Simulation summary

We ran scalar-relativistic ωB97M-V on a pair of neutral Zr and Hg atoms in vacuum (lowest electronic state found, relative to the separate atoms) (remark: not checked against measurements) and found that its interaction energy (0.8 Å apart) is 707.0 eV, its interaction energy (0.9 Å apart) is 430.5 eV, its interaction energy (1 Å apart) is 268.7 eV, its interaction energy (1.1 Å apart) is 171.8 eV, its interaction energy (1.2 Å apart) is 112.1 eV and its interaction energy (1.3 Å apart) is 74.44 eV.

We ran harmonic transition-state theory on RPBE//rev-vdW-DF2 on the reaction Ni(EtCp)* + H* → Ni* + EtCpH* on Ni/Si-terminated NiSi(111) (EtCpH: 1-ethylcyclopentadiene) (remark: the saddle is only one stage's, and another may be higher; DFT didn't follow the whole path) and found that its log10 of the forward rate constant in s⁻¹ (200 °C, per site at unit coverages) is -8.4, its log10 of the forward rate constant in s⁻¹ (300 °C, per site at unit coverages) is -4.5, its log10 of the forward rate constant in s⁻¹ (400 °C, per site at unit coverages) is -1.8 and its log10 of the backward rate constant in s⁻¹ (300 °C, per site at unit coverages) is 1.0.

When gas-phase SiCl2(OSiH3) fragmentation yielding SiCl2 and SiH3O is calculated with ωB97M-V//ωB97X-D3(BJ) (remark: not checked against measurements), the bond dissociation energy at 0 K is 3.61 eV.

We ran transition-state theory on rev-vdW-DF2//r2SCAN+rVV10 on the reaction [C4H10O3P]* + Ru(tmm)(CO)3 → [C4H10O3P]Ru(tmm)(CO)2* + CO (Ru(tmm)(CO)3 = tricarbonyl(trimethylenemethane)ruthenium) at a full inhibitor layer of butylphosphonic acid (bound by BuPO3H2 + OH* → PC4H10O3* + H2O; 5.6 per nm²), less one molecule per cell, on Cu2O(100) with 5.6 bridging OH/nm² (model of native copper oxide) (1.43 nm² cell, gas at 10 Pa) (remark: not checked against measurements; from a constrained structure, not a true saddle; other bonds change too; the reference layer relaxed to a lower form; with estimated vibrations) and found that its log10 of the rate constant of the reaction from the adsorbed state in s⁻¹ (250 °C) is -34.2.

We ran r2SCAN on r2SCAN+rVV10 geometries on a C atom (in C6H18HfN3; bonded to 3 H and N; C-N 1.44 Å) of the adsorbed product of the step Hf(NMe2)4 → Hf(NMe2)3* + NMe2* on bare Ru(0001) (coverage 0.99 per nm²) (remark: the product may have lower forms) and found that its Bader charge of C (ground state) is 0.38 e.

We ran PBEsol (partly with r2SCAN force constants) + T-matrix and Boltzmann transport on Zn_{C} in 4H-silicon carbide (No. 186) (4H polytype, hexagonal (h) C site, charge -1, 1 unpaired electron, no free-carrier scattering, 1e20 defects/cm³, 300 K, relaxation-time approximation) (remark: the same calculation in r2SCAN missed its lab check on dopants that give free carriers; the defect's scattering is probably a little low; leaves out scattering by the defect's spin or reorientation; rough, as its electronic state depends on the k-points; sensitive to a small gap between the defect's levels) and found that its phonon frequency (below which 50% of the heat is carried) is 2.3 THz and its phonon mean free path (below which 50% of the heat is carried) is 830 nm.

When AlAu (No. 11) ((101) top surface, current along [010], single crystal with fully diffuse surfaces) is calculated with r2SCAN + a Boltzmann size-effect model (remark: not checked against measurements; its bulk resistivity comes from a calculation that missed its lab check), the square-wire resistivity at 295 K (5 nm wide) is 37.7 μΩ cm, the square-wire resistivity at 295 K (10 nm wide) is 26.0 μΩ cm and the square-wire resistivity at 295 K (20 nm wide) is 20.1 μΩ cm.

We ran TASK on r2SCAN geometries on thallium-doped SiGe (F-43m) with a dopant concentration of 7.3×10²⁰ atoms/cm³ (3.12% of the silicon replaced) (ordered alloy, periodic array of neutral dopants, at the undoped r2SCAN lattice, no spin-orbit coupling) (remark: not checked against measurements) and found that its band velocity relative to the undoped band's (corrected for the array's band folding, at the Fermi surface) is 0.96, its spectral weight kept by the unfolded band (at the Fermi surface) is 71 %, its share of the band on Tl (at the Fermi surface) is 8.5 % and its share of the band on the replaced atom before doping (at the Fermi surface) is 1.2 %.

We ran ωB97M-V//r2SCAN+rVV10 on the reaction O-GaEt2* + H2O → O-GaEt(OH)* + C2H6 (co-reactant's ligand exchange; following O-H* + GaEt3 → O-GaEt2* + C2H6; the grafted Ga is bonded to one O and one OH of the surface) on hydroxylated β-Ga2O3(010), with 5.8 terminal OH and 5.8 bridging OH per nm² (1.37 nm² cell) (remark: r2SCAN+rVV10 missed its lab check on barriers; a higher saddle may lie on the way; a lower path may exist; the barrier may be largely the molecule's release from another site) and found that its activation barrier (from the adsorbed state) is 1.56 eV, its transition-state energy (relative to the separated reactants) is 0.69 eV and its reverse barrier (from the adsorbed products) is 2.03 eV.

When tellurium-doped GaAs (F-43m) with a dopant concentration of 3.4×10²⁰ atoms/cm³ (1.56% of the arsenic replaced) (periodic array of neutral dopants, at the undoped r2SCAN lattice, no spin-orbit coupling) is calculated with LAK on r2SCAN geometries (remark: not checked against measurements), the calculated band gap of the undoped host is 1.416 eV.

We ran r2SCAN+rVV10 on the band of the umbrella of CH3 bonded to Si (3 modes per cell) at the reacting site after the step O-H* + SiMe3(NMe2) → O-SiMe3* + HNMe2 on (001) facet of monoclinic HfO2 hydroxylated to 7.6 bridging OH sites per nm² (1.1 nm² cell) (remark: such values missed their lab check in r2SCAN+rVV10; the product may have lower forms) and found that its harmonic wavenumber (intensity-weighted mean) is 1254 cm-1 and its harmonic wavenumber with D in place of H is 1001 cm-1.

When PH3 adsorbed on hydroxylated bixbyite In2O3(111), with 3.4 bridging OH per nm² (coverage 0.56 per nm², intact) is calculated with r2SCAN+rVV10, the deformation energy of the surface is 0.10 eV, the deformation energy of the adsorbate is 0.05 eV, the interaction energy of the deformed adsorbate and surface is -0.79 eV, the nonlocal dispersion term of the adsorption energy is -0.19 eV, the zero-point energy change on adsorption is 0.08 eV and the highest harmonic wavenumber of the adsorbate is 2481 cm-1.

When a full inhibitor layer of benzotriazole (bound by benzotriazole → C6H4N3* + ½ H2) on clean TiN(100) (1.78 nm² cell, 5.0 molecules per nm²) is calculated with RPBE//r2SCAN+rVV10 (remark: r2SCAN+rVV10 missed its lab check on layers' densities and losses; its electronic state is in doubt), the mean reaction energy per molecule is -0.06 eV and the reaction energy of putting back the most weakly held molecule is 2.09 eV.

We ran r²SCAN on the shifted antiphase boundary on (110) in CdSe (F-43m) (after sliding sideways from the ideal structure) (remark: not checked against measurements) and found that its fault energy is 305 mJ/m².

We ran HSE06 ΔSCF on r2SCAN+rVV10 geometries on a surface O atom (bonded to Si, and to Si of the adsorbate; 0.4 Å below the adsorbate-free surface's top heavy atom) beside the adsorbed product of the step O-H* + Si2Cl6 → O-Si(SiCl3)Cl2* + HCl (SiCl3 = trichlorosilyl) on OH-terminated amorphous SiO2 (4.1 OH nm⁻²) (coverage 0.69 per nm²) (remark: its lab check passed, but had no case like this; one small patch, and a learned potential made the glass; the surface is metastable, as it has a lower form; the product may have lower forms) and found that its core-level O 1s binding energy (from the vacuum level of the adsorbate-free surface, calibrated to one measured line) is 538.26 eV and its core-level O 1s binding-energy shift (relative to the substrate's own line) is 0.09 eV.

When tricarbonyl(trimethylenemethane)ruthenium adsorbed on a full inhibitor layer of (dimethylamino)trimethylsilane (bound by SiMe3(NMe2) → SiC5H14N* + ½ H2; 1.8 per nm²) on bare Pt(111) (1.67 nm² cell, gas at 10 Pa) is calculated with transition-state theory on r2SCAN+rVV10 (remark: not checked against measurements; it binds more strongly between the inhibitors; rates may be too high at low temperature; with estimated vibrations), the log10 of the equilibrium fractional coverage by the intact molecule, ignoring reactions (250 °C) is -9.2.

When the gas-phase reaction WF5(OH) → WF4(OH) + F is calculated with PBE0-D3(BJ), the W-F distance to the leaving ligand in the reactant is 1.850 Å, the total Wiberg-Mayer bond order to the leaving ligand is 0.78, the relaxed force constant of the bond that breaks is 453 N/m, the Bader charge on the leaving ligand in the reactant is -0.62 e and the electronic dissociation energy to unrelaxed fragments is 580 kJ/mol.

We ran scalar-relativistic Hartree-Fock on a pair of neutral F and Y atoms in vacuum (lowest electronic state found, head-on collision, by centre-of-mass energy) (remark: not checked against measurements) and found that its distance of closest approach (at 1 eV) is 1.453 Å, its distance of closest approach (at 3 eV) is 1.403 Å, its distance of closest approach (at 10 eV) is 1.281 Å, its distance of closest approach (at 30 eV) is 1.097 Å, its distance of closest approach (at 100 eV) is 0.864 Å and its distance of closest approach (at 300 eV) is 0.664 Å.

We ran transition-state theory on r2SCAN+rVV10 on one Kr atom in a-SiC:H with 42 at.% H (modeled as Si40C44H60) (at one cell's bottleneck, centred 1.64 Å from the nearest atom of the undisturbed glass, closest contact Kr to H 2.08 Å) (remark: not checked against measurements; the glass is a bond-switching model; uncertain by an order of magnitude or more; a real film may be far more permeable) and found that its log10 of the permeability in mol/(m s Pa) (that cell's, dilute gas, 25 °C) is -47.6, its log10 of the permeability in mol/(m s Pa) (that cell's, dilute gas, 200 °C) is -35.3 and its log10 of the permeability in mol/(m s Pa) (that cell's, dilute gas, 400 °C) is -29.1.

When atomic Cl adsorbed on Al-terminated θ-CuAl2(001) precovered with 6.8 CH3 per nm² (1.46 nm² cell) is calculated with rev-vdW-DF2 (remark: the surface itself rearranges), the net Bader charge on the adsorbate is -0.80 e, the work function change on adsorption is 0.20 eV and the highest harmonic wavenumber of the adsorbate is 271 cm-1.

We ran RPBE on rescaled r2SCAN geometries on fluorine trapped by the aluminum vacancy in AlSc (No. 221) (F next to 1 Al and 4 Sc, including the vacancy's formation, F taken from HF with release of H2, removed Al referred to the pure element) (remark: not checked against measurements) and found that its solution energy (without zero-point energy) is 0.19 eV and its solution energy (with zero-point energy from r2SCAN) is 0.13 eV.

When tetragonal (P42/nmc) Hf0.5Zr0.5O2 with Sc on 6.25% of the cation sites, compensating vacancies on 1.56% of the O sites and uncompensated vacancies on 3.12% of the O sites (stress-free, one quasi-random Hf15Zr15Sc2O61 cell) is calculated with r2SCAN+rVV10, the mean Bader charge of Sc is 2.12 e, the mean Bader charge of Hf is 2.73 e, the mean Bader charge of Zr is 2.54 e and the mean Bader charge of O is -1.36 e.

We ran HSE06 + one-dimensional multiphonon theory on Pt_{Si} in zinc blende Si0.5Ge0.5 (an ordered alloy, net spin 1 μB at charge -1 and 0 μB at charge -2) (remark: the same atoms are lower as another defect; the spin is unsure; such values missed their lab check badly, and real capture can be far faster) and found that its direct multiphonon capture cross-section at 300 K (electron capture at charge -1) is 5.6e-17 cm², its direct multiphonon capture cross-section at 150 K (electron capture at charge -1) is 1.1e-17 cm², its direct multiphonon capture cross-section at 450 K (electron capture at charge -1) is 9.6e-17 cm², its direct multiphonon capture coefficient at 300 K (electron capture at charge -1) is 1.1e-09 cm³/s and its activation energy of the capture cross-section near 300 K (electron capture at charge -1) is 0.04 eV.

When the reaction O-H* + HfCl4 → O-HfCl3* + HCl at a full inhibitor layer of acetylacetone (enol) (bound by Hacac + OH* → C5H7O2* + H2O; 3.6 per nm²) on amorphous Al2O3 surface with an OH density of 7.2 nm⁻² (1.11 nm² cell) is calculated with rev-vdW-DF2//r2SCAN+rVV10 (remark: not checked against measurements; one patch of a glass that a learned potential made; the slab has a lower form), the transition-state energy (relative to the separated reactants) is 0.92 eV, the activation barrier (from the adsorbed state) is 2.34 eV, the shift of the transition-state energy by the inhibitor (inhibited less uninhibited surface, each at its best site) is 2.25 eV, the reaction energy (from the separated reactants to the adsorbed products) is 0.73 eV and the reaction energy (from the separated reactants to the separated products) is 0.52 eV.

We ran transition-state theory on HSE06-D3(BJ)//r2SCAN+rVV10 on the reaction Si-H* + SiH3Cl → Si-SiH2Cl* + H2 on H/Si(100)-(2×1) at one H per dimer atom (1.18 nm² cell, gas at 10 Pa) (remark: r2SCAN+rVV10 missed its lab check on sticking probabilities; with estimated vibrations) and found that its log10 of the net rate per site in s⁻¹, ignoring competing reactions (150 °C) is -18.0, its log10 of the net rate per site in s⁻¹, ignoring competing reactions (250 °C) is -14.2, its log10 of the net rate per site in s⁻¹, ignoring competing reactions (350 °C) is -11.6 and its log10 of the net rate per site in s⁻¹, ignoring competing reactions (450 °C) is -9.8.

When an O atom (neighbours Ga at 1.91 Å (which has 3 O), Zn at 1.97 Å (4 O), Zn at 2.04 Å (4 O), In at 2.47 Å (6 O); 3.07 Å from the defect) at an O vacancy (charge +1; the missing O was bonded to 1 In and 2 Ga; nearest metals Ga at 1.6 Å, Ga at 2.8 Å, In at 2.8 Å, In at 2.9 Å and Zn at 3.2 Å) in amorphous In-Ga-Zn oxide (In:Ga:Zn = 1:2:1) is calculated with HSE06 on r2SCAN geometries (remark: not checked against measurements; a learned potential made the glass; this form is never the stable one in HSE06), the isotropic ¹⁷O hyperfine coupling is -45.4 MHz, the principal ¹⁷O hyperfine value (smallest in size) is -34.6 MHz, the principal ¹⁷O hyperfine value (middle in size) is -35.0 MHz and the principal ¹⁷O hyperfine value (largest in size) is -66.6 MHz.

When AlH(CH3)2Br* decomposition to AlH(CH3)Br* + CH3* on an Al-terminated γ-TiAl(110) slab is calculated with r2SCAN+rVV10//rev-vdW-DF2 (remark: the same calculation in rev-vdW-DF2 missed its lab check; a bond is so stretched that an adsorbate may be little more than its pieces; the slab's lower magnetic state isn't used; further bonds break past the saddle), the activation barrier from the adsorbed reactant is 0.40 eV.

When the gas-phase dissociation VCl3(NHMe) → VCl3 + NHMe is calculated with B2GP-PLYP-D3(BJ)//ωB97X-D3(BJ) (remark: not checked against measurements; spin-contaminated), the bond dissociation energy at 0 K is 2.49 eV.

When the gas-phase dissociative ionization e⁻ + MoCl2(PMe3) → MoCl(PMe3) + Cl⁺ + 2 e⁻ is calculated with B2GP-PLYP-D3(BJ)//ωB97X-D3(BJ) (remark: not checked against measurements), the thermochemical threshold energy at 0 K is 16.98 eV.

We ran HSE06 ΔSCF on r2SCAN+rVV10 geometries on a surface Ga atom (bonded to 4 O, and to N of the adsorbate; 0.8 Å below the adsorbate-free surface's top heavy atom) beside intact adsorbed Hf(NMe2)4 on OH-terminated amorphous InGaZnO4 (6.9 OH nm⁻²) (coverage 0.86 per nm²) (remark: its lab check passed, but had no case like this; one small patch, and a learned potential made the glass; the surface is metastable, as it has a lower form) and found that its core-level Ga 2p3/2 binding-energy shift (relative to the substrate's own line) is 0.05 eV.

We ran r2SCAN+rVV10 on one Mo atom on unsupported 1H-MoS2 monolayer at 4% biaxial tensile strain with a closest pair of S vacancies split between the two faces (where it lands, in a periodic sheet of 79 atoms) and found that its highest filled level relative to the vacuum (on the atom's side) is -5.53 eV and its lowest empty level relative to the vacuum (on the atom's side) is -5.06 eV.

When the reaction MoO2Br2 → MoOBr2* + O* on bare C54-TiSi2(001) slab (1.57 nm² cell, gas at 10 Pa) is calculated with transition-state theory on optB88-vdW//r2SCAN+rVV10 (remark: r2SCAN+rVV10 missed its lab check on sticking probabilities; a higher saddle may lie on the way; includes a rearrangement of the surface; other bonds change too; the product can fall back, so it assumes a further step that takes 1 s; the slab has a lower form; with estimated vibrations), the log10 of the net rate per site in s⁻¹, ignoring competing reactions (150 °C) is -0.7, the log10 of the net rate per site in s⁻¹, ignoring competing reactions (250 °C) is -0.3, the log10 of the net rate per site in s⁻¹, ignoring competing reactions (350 °C) is -0.1 and the log10 of the net rate per site in s⁻¹, ignoring competing reactions (450 °C) is 0.0.